DFT results

Compound  System  Functional  Remark  Gas-phase electronic part of the Gibbs energy barrier at 25 °C [kJ/mol]  Continuum solvation part of the Gibbs energy barrier at 25 °C [kJ/mol]  Zero-point part of the Gibbs energy barrier at 25 °C [kJ/mol]  Thermal enthalpy part of the Gibbs energy barrier at 25 °C [kJ/mol]  Entropic (-TΔS) part of the Gibbs energy barrier at 25 °C [kJ/mol]
aqueous cleavage of the Y-O bond of Y(OH)2(H2O)-OSi(OH)3 (a cluster model of a silicate of Y) by water  3 further explicit waters, in pure water, hydrolysis  ωB97M-V/SMD//B3LYP-D4  this method missed its lab check; the metal has fewer neighbors than in many solids, so may react far more easily than its film; the metal may hold too few waters; ωB97M-V's barriers on metals are below measured ones; forms with a further bridge, which can be much lower, were left out  68.5  -28.8  2.7  -5.5  11.6
aqueous reaction in which F⁻ breaks the Ge-Ge bond of the Ge model cluster GeH(GeH3)F-GeH3  3 further explicit waters, etchant at 1 mol/L, associative path  ωB97M-V/SMD//B3LYP-D4  this method missed its lab check; ωB97M-V's barriers for Ge and SiGe are far above those from measured etch rates  -18.9  86.3  -2.7  -3.8  64.8
the aqueous oxidation of the Si-Si bond of Si(SiH3)F2-SiH3 (a cluster model of silicon) by H2O2 with HF  3 further explicit waters, etchant at 1 mol/L, its parts already together, multistep oxidation  ωB97M-V/SMD//B3LYP-D4  this method missed its lab check  5.3  8.4  0.4  -1.3  56.2
the aqueous cleavage of the Si-Si bond of SiH2(OH)-SiH2PH2 (a cluster model of phosphorus-doped silicon) by OH⁻  3 further explicit waters, etchant at 1 mol/L, associative path  ωB97M-V/SMD//B3LYP-D4  this method missed its lab check  19.3  21.8  2.0  -5.9  15.2